crystal, symmetry, system, method, remark, surface energy σ [J/m²]
Lu1 O2 Sc1, R-3m, "(11-20) slab, t_film = 8.6 Å", r2SCAN+rVV10, -, 1.40
stannite Ag2CdGeSe4, I-42m, "(100) slab, t_film = 8.8 Å", LDA, doubtful: it includes the strain energy of another functional's geometry, 0.70